Calculated properties

Co₆CaSb₃As [P6̄m2, no. 187] by PBE → net magnetic moment μ 0.00 μB per atom
PbCo₄Fe₂Si [R3̄m, no. 166] by LDA → net magnetic moment μ 1.13 μB per atom
TiPS₃ [R3̄, no. 148], cell parameters taken from TiPSe₃ by r2SCAN → net magnetic moment μ 0.20 μB per atom
InNiIrMn [F4̄3m, no. 216] by PBE → net magnetic moment μ 1.12 μB per atom
PdCoFe₂ [Pmmm, no. 47], ε_biax = -1.5% in the (010) plane, all other strains zero by PBEsol → net magnetic moment μ 1.89 μB per atom
Co₃Ta [Pm3̄m, no. 221], cell parameters taken from FeCo₃ by PBEsol → net magnetic moment μ 0.00 μB per atom
FeOCl [P2/c, no. 13], -1% axial strain in the [100] direction by LDA → net magnetic moment μ 0.00 μB per atom
FeSb [Cmcm, no. 63], ε_biax = +1% in the (001) plane, all other strains zero by PBEsol → net magnetic moment μ 0.00 μB per atom
Fe2Co2N [P4/mmm], +1.6% biaxial strain in the (001) plane by r2SCAN → net magnetic moment μ 1.78 μB per atom
Au₂Ni₅ [C2/m, no. 12], under biaxial strain of -1% in the (001) plane by PBE → net magnetic moment μ 0.38 μB per atom
SrMn3V4O12 [C2/m] by PBE+U → net magnetic moment μ 0.25 μB per atom
VRb₂CS [P6̄m2, no. 187] by PBEsol → net magnetic moment μ 0.31 μB per atom
TiNbW2Co8 [P3m1], +2.25% biaxial strain in the (11-20) plane by vdW-DF-cx → net magnetic moment μ 0.13 μB per atom
cubic TbH₂, ε_biax = -2.25% in the (111) plane, all other strains zero by LDA (VWN) (remark: not the ground state) → net magnetic moment μ 1.97 μB per atom
Pt₃EuAs [P4/nmm, no. 129] by PBE+U → net magnetic moment μ 1.39 μB per atom
MnFePtNi [Pmmm], +2.25% shear strain between [100] and [010] by LDA → net magnetic moment μ 0.00 μB per atom
YDy [P6̄m2, no. 187] by SCAN → net magnetic moment μ 2.98 μB per atom
PtMnK₄F₁₂ [R3̄m, no. 166] by HSE06 → net magnetic moment μ 0.17 μB per atom
NbVO₄ [Cmmm, no. 65], -1.5% axial strain in the [100] direction by PBE → net magnetic moment μ 0.31 μB per atom
Ga₂Ni₂In₂O₉ [Pbam, no. 55] by r2SCAN → net magnetic moment μ 0.13 μB per atom
MnZnO2 [P3m1], +0.8% uniaxial strain along [1-100] by PBEsol (remark: not the ground state) → net magnetic moment μ 1.24 μB per atom
RuCo₂PdGe₂ [P6̄m2, no. 187], P = 5 GPa by PBEsol → net magnetic moment μ 0.30 μB per atom
Ti₂FeMnO₆ [R3, no. 146], P = 3 GPa by HSE06 → net magnetic moment μ 0.10 μB per atom
CoRu [Pm3̄m, no. 221] by LDA → net magnetic moment μ 0.76 μB per atom